MnBi2S4 (space group I41/amd), Cd substituting for Bi, 1 in 8 by r2SCAN meta-GGA (remark: doubtful) -> total magnetic moment per cell 0.020 Bohr magnetons, maximum atom-resolved spin moment 4.306 Bohr magnetons
In8P3As5 (space group P3m1), Hg_In center (site 3 of 8), 1 out of 24 by MS1 (remark: doubtful: the moment doesn't fit the electron count, so bands are partly filled on this k-mesh) -> total magnetic moment per cell 0.524 Bohr magnetons, maximum atom-resolved spin moment 0.036 Bohr magnetons
In5GaSe3S3 (space group P3m1), Si_Ga center, 1 out of 4 by SOGGA (remark: doubtful: the moment doesn't fit the electron count, so bands are partly filled on this k-mesh) -> total magnetic moment per cell 0.743 Bohr magnetons, maximum atom-resolved spin moment 0.055 Bohr magnetons
LiCu3TiTe4 (space group P-43m), Mn_Li center, 1 out of 4 by BEEF-vdW -> total magnetic moment per cell 3.999 Bohr magnetons, maximum atom-resolved spin moment 3.865 Bohr magnetons
TiFeO4 (space group I-4m2), Ru substituting for Fe, 1 in 5 by HSE06 hybrid DFT (remark: doubtful) -> total magnetic moment per cell 14 Bohr magnetons, maximum atom-resolved spin moment 3.823 Bohr magnetons
LiLa2ReO6 (space group P2_1/c), V_Re (q = 0) center, calculated in a cell of 40 atoms by MS0 -> total magnetic moment per cell 1 Bohr magnetons, maximum atom-resolved spin moment 0.304 Bohr magnetons
TaCo2 (space group Fd-3m), Cr_Co center, 1 out of 16 by optB88-vdW (remark: doubtful) -> total magnetic moment per cell 0.018 Bohr magnetons, maximum atom-resolved spin moment 0.001 Bohr magnetons
open-framework Si (Si24), Te_Si center (site 2 of 3), 1 out of 36 by vdW-DF-cx (remark: doubtful) -> total magnetic moment per cell 0.136 Bohr magnetons, maximum atom-resolved spin moment 0.038 Bohr magnetons
RaCuB2O5 (space group C2), Al_Cu center, 12.5% Al substitution by HSE06 hybrid DFT -> total magnetic moment per cell 6 Bohr magnetons, maximum atom-resolved spin moment 0.756 Bohr magnetons
BaUSi2O8 (space group Cmcm), Ga_Si center, 1 out of 4 by PBEsol+U -> total magnetic moment per cell 1 Bohr magnetons, maximum atom-resolved spin moment 0.180 Bohr magnetons
CrOF3 (space group P4_1), V_F (q = 0) center (site 2 of 3), calculated in a cell of 40 atoms by DFT-LDA -> total magnetic moment per cell 9 Bohr magnetons, maximum atom-resolved spin moment 1.946 Bohr magnetons
Ba2TeS4 (space group P2_1/m), Cl_S center (site 1 of 3), 1 out of 16 by BLYP (remark: doubtful: the moment doesn't fit the electron count, so bands are partly filled on this k-mesh) -> total magnetic moment per cell 0.865 Bohr magnetons, maximum atom-resolved spin moment 0.066 Bohr magnetons
In7NiSe8 (space group P3m1), near configuration by rVV10 (remark: doubtful: the moment doesn't fit the electron count, so bands are partly filled on this k-mesh) -> total magnetic moment per cell 3.178 Bohr magnetons, maximum atom-resolved spin moment 1.081 Bohr magnetons
SrReO3 (space group C2/m), vanadium at the Re position, 1 out of 6 by rev-vdW-DF2+U -> total magnetic moment per cell 2 Bohr magnetons, maximum atom-resolved spin moment 0.819 Bohr magnetons
Na3BS3 (space group C2/c), P substituting for S (site 2 of 2), 1 in 12 by DFT-LDA -> total magnetic moment per cell 1 Bohr magnetons, maximum atom-resolved spin moment 0.809 Bohr magnetons
β-AgAlO2, Se_Ag center, 1 out of 8 by DFT (PBEsol) -> total magnetic moment per cell 1 Bohr magnetons, maximum atom-resolved spin moment 0.296 Bohr magnetons
thortveitite-type In2Ge2O7 (space group C2/m), B substituting for Ge, 1 in 6 by DFT-LDA -> total magnetic moment per cell 1 Bohr magnetons, maximum atom-resolved spin moment 0.449 Bohr magnetons
α-TeO2, Co_Te center, 1 out of 8 by r2SCAN meta-GGA -> total magnetic moment per cell 3 Bohr magnetons, maximum atom-resolved spin moment 2.108 Bohr magnetons
Ga5Al3P2As6 (space group Pm), V_P (q = 0) center (next to 2 Al and 2 Ga), calculated in a cell of 32 atoms by r2SCAN meta-GGA (remark: doubtful) -> total magnetic moment per cell 0.333 Bohr magnetons, maximum atom-resolved spin moment 0.040 Bohr magnetons
Ba3SrTa2O9 (space group P-3m1), Rb_Ba center (12-fold site), 16.7% Rb substitution by DFT (PBEsol) (remark: doubtful: the moment doesn't fit the electron count, so bands are partly filled on this k-mesh) -> total magnetic moment per cell 0.509 Bohr magnetons, maximum atom-resolved spin moment 0.065 Bohr magnetons
Y2CoNiO6 (space group R-3), Zn_Ni center, 1 out of 4 by r2SCAN meta-GGA -> total magnetic moment per cell 10 Bohr magnetons, maximum atom-resolved spin moment 1.509 Bohr magnetons
W2SeTe3 (space group P-6m2), vanadium at the W position (site 1 of 3), 1 out of 12 by r2SCAN meta-GGA (remark: doubtful) -> total magnetic moment per cell 0.385 Bohr magnetons, maximum atom-resolved spin moment 0.639 Bohr magnetons
Li4Cl3Br (space group Pm-3m), Pb_Li center (next to 6 Cl), 1 out of 32 by PBEsol+SOC (remark: doubtful) -> total magnetic moment per cell 0.339 Bohr magnetons, maximum atom-resolved spin moment 0.115 Bohr magnetons, highest atom-resolved orbital moment mL in absolute value 0.225 Bohr magnetons
Rb2CaZnF6 (space group Fm-3m), O_F center, 1 out of 24 by DFT (PBEsol) -> total magnetic moment per cell 1 Bohr magnetons, maximum atom-resolved spin moment 0.776 Bohr magnetons